MgZrPdAl (space group F-43m, No. 216)
functional: PBEsol+DMFT
largest lasting moment of a d shell in the paramagnet: 0.023 μB
largest instantaneous moment of a d shell: 0.742 μB
mass enhancement of the quasiparticles: 1.009

Ti2TaWN2 (space group P4mm, No. 99)
functional: PBEsol+DMFT
largest lasting moment of a d shell in the paramagnet: 0.215 μB
largest instantaneous moment of a d shell: 1.607 μB
mass enhancement of the quasiparticles: 1.151

ZrVS3Se (space group P3m1, No. 156)
functional: PBEsol+DMFT
largest lasting moment of a d shell in the paramagnet: 0.938 μB
largest instantaneous moment of a d shell: 1.957 μB
mass enhancement of the quasiparticles: 1.889

geikielite (MgTiO3) (space group R-3, No. 148)
functional: PBEsol+DMFT
largest lasting moment of a d shell in the paramagnet: 0.012 μB
largest instantaneous moment of a d shell: 1.167 μB

HfNb2TaC4 (space group Pmm2, No. 25)
functional: PBEsol+DMFT
largest lasting moment of a d shell in the paramagnet: 0.074 μB
largest instantaneous moment of a d shell: 1.655 μB
mass enhancement of the quasiparticles: 1.035

NbWAu2 (space group Pmmm, No. 47), on the lattice of NbWIr2
functional: PBEsol+DMFT
largest lasting moment of a d shell in the paramagnet: 0.146 μB
largest instantaneous moment of a d shell: 1.728 μB
mass enhancement of the quasiparticles: 1.048

TiZrC (space group R-3m, No. 166)
functional: PBEsol+DMFT
largest lasting moment of a d shell in the paramagnet: 0.105 μB
largest instantaneous moment of a d shell: 1.557 μB

TiZr2N3 (space group P6_3/mmc, No. 194)
functional: PBEsol+DMFT
largest lasting moment of a d shell in the paramagnet: 0.132 μB
largest instantaneous moment of a d shell: 1.447 μB
mass enhancement of the quasiparticles: 1.110

1T-TiSe2 (space group P-3m1), +3.6% uniaxial strain along [11-20], other dimensions held
functional: PBEsol+DMFT
largest lasting moment of a d shell in the paramagnet: 0.052 μB
largest instantaneous moment of a d shell: 1.460 μB
mass enhancement of the quasiparticles: 1.098

TiSi3C4 (space group R3m, No. 160)
functional: PBEsol+DMFT
largest lasting moment of a d shell in the paramagnet: 0.000 μB
largest instantaneous moment of a d shell: 1.466 μB

ZrMoSe2Te2 (space group P-6m2)
functional: PBEsol+DMFT
largest lasting moment of a d shell in the paramagnet: 0.130 μB
largest instantaneous moment of a d shell: 1.816 μB
mass enhancement of the quasiparticles: 1.030

MnZnCl2 (space group C2/m, No. 12), on the lattice of MnHgCl2
functional: PBEsol+DMFT
largest lasting moment of a d shell in the paramagnet: 4.857 μB
largest instantaneous moment of a d shell: 4.871 μB

Zr2Co2Ag (space group C2/m, No. 12)
functional: PBEsol+DMFT
largest lasting moment of a d shell in the paramagnet: 0.238 μB
largest instantaneous moment of a d shell: 1.456 μB
mass enhancement of the quasiparticles: 1.299

MnCo4Cd2In (space group Pmmm, No. 47)
functional: PBEsol+DMFT
largest lasting moment of a d shell in the paramagnet: 3.357 μB
largest instantaneous moment of a d shell: 3.553 μB

FePtNi (space group I4mm), +0.8% biaxial strain in the (110) plane
functional: PBEsol+DMFT
largest lasting moment of a d shell in the paramagnet: 2.595 μB
largest instantaneous moment of a d shell: 2.816 μB

LiNbO3-type ZnTiO3
functional: PBEsol+DMFT
largest lasting moment of a d shell in the paramagnet: 0.032 μB
largest instantaneous moment of a d shell: 1.169 μB

ordered Ti0.5Hf0.5Ga3 (space group P4/mmm, No. 123), on the lattice of ScHfGa6
functional: PBEsol+DMFT
largest lasting moment of a d shell in the paramagnet: 0.193 μB
largest instantaneous moment of a d shell: 1.644 μB
mass enhancement of the quasiparticles: 1.097

ZnRh2 (space group Fd-3m)
functional: PBEsol+DMFT
largest lasting moment of a d shell in the paramagnet: 0.142 μB
largest instantaneous moment of a d shell: 1.212 μB
mass enhancement of the quasiparticles: 1.230

Mo3N (space group P6322)
functional: PBEsol+DMFT
largest lasting moment of a d shell in the paramagnet: 0.105 μB
largest instantaneous moment of a d shell: 1.775 μB
mass enhancement of the quasiparticles: 1.138

Ru5Si (space group Cmmm, No. 65)
functional: PBEsol+DMFT
largest lasting moment of a d shell in the paramagnet: 0.196 μB
largest instantaneous moment of a d shell: 1.570 μB
mass enhancement of the quasiparticles: 1.212

NiGe2 (space group Pnnm, No. 58)
functional: PBEsol+DMFT
largest lasting moment of a d shell in the paramagnet: 0.041 μB
largest instantaneous moment of a d shell: 0.995 μB
mass enhancement of the quasiparticles: 1.095

VW (space group Fd-3m, No. 227), 2 + 2 superlattice
functional: PBEsol+DMFT
largest lasting moment of a d shell in the paramagnet: 0.221 μB
largest instantaneous moment of a d shell: 1.850 μB
mass enhancement of the quasiparticles: 1.202

NbVW2 (space group Fm-3m, No. 225)
functional: PBEsol+DMFT
largest lasting moment of a d shell in the paramagnet: 0.117 μB
largest instantaneous moment of a d shell: 1.809 μB
mass enhancement of the quasiparticles: 1.079

SrNi2As2 (space group P-3m1, No. 164)
functional: PBEsol+DMFT
largest lasting moment of a d shell in the paramagnet: 0.073 μB
largest instantaneous moment of a d shell: 1.025 μB
mass enhancement of the quasiparticles: 1.264

CaNb2Pt2 (space group I4/mmm, No. 139)
functional: PBEsol+DMFT
largest lasting moment of a d shell in the paramagnet: 0.222 μB
largest instantaneous moment of a d shell: 1.788 μB
mass enhancement of the quasiparticles: 1.130

Ti2MoVN4 (space group P3m1, No. 156)
functional: PBEsol+DMFT
largest lasting moment of a d shell in the paramagnet: 0.513 μB
largest instantaneous moment of a d shell: 1.857 μB
mass enhancement of the quasiparticles: 1.321

Ru2As3Bi (space group Pm, No. 6)
functional: PBEsol+DMFT
largest lasting moment of a d shell in the paramagnet: 0.031 μB
largest instantaneous moment of a d shell: 1.434 μB
mass enhancement of the quasiparticles: 1.088

Ti4Ru4C3N (space group I4mm, No. 107)
functional: PBEsol+DMFT
largest lasting moment of a d shell in the paramagnet: 0.133 μB
largest instantaneous moment of a d shell: 1.582 μB
mass enhancement of the quasiparticles: 1.189

SrLaFe2O6 (space group Fm-3m, No. 225)
functional: PBEsol+DMFT
largest lasting moment of a d shell in the paramagnet: 4.112 μB
largest instantaneous moment of a d shell: 4.220 μB

TiPtNi2 (space group Cmcm, No. 63)
functional: PBEsol+DMFT
largest lasting moment of a d shell in the paramagnet: 0.055 μB
largest instantaneous moment of a d shell: 1.595 μB
mass enhancement of the quasiparticles: 1.320

TiRuAl2 (space group I-4m2, No. 119)
functional: PBEsol+DMFT
largest lasting moment of a d shell in the paramagnet: 0.051 μB
largest instantaneous moment of a d shell: 1.615 μB

TiS2 (space group P4_2/mnm, No. 136), at 6 GPa
functional: PBEsol+DMFT
largest lasting moment of a d shell in the paramagnet: 0.000 μB
largest instantaneous moment of a d shell: 1.472 μB
mass enhancement of the quasiparticles: 1.083